Calculated properties

At the r2SCAN+rVV10 level, an O vacancy near the interface of amorphous HfO2 on monolayer WS2 (1.1 Å into the amorphous HfO2 from interface 1) (remark: one site in one model; one charge is only metastable; the defect moves or rebonds away from this site; a lower structure may be missing; the same calculation in HSE06 missed its lab check) shows a CTL (+2/+1) referenced to the VBM of single-layer WS$_{2}$ of 3.07 eV.